Simulation summary

crystal; functional; electrons per atom (filled shells, Np 6d); band centre from the Fermi level (filled shells, Np 6d) [eV]; electrons per atom (filled shells, Np 5f); band centre from the Fermi level (filled shells, Np 5f) [eV]; electrons per atom (filled shells, Ir 5d); band centre from the Fermi level (filled shells, Ir 5d) [eV]
cubic Laves phase NpIr2; r2SCAN; 2.5; -3.38; 4.1; -1.11; 7.8; -3.25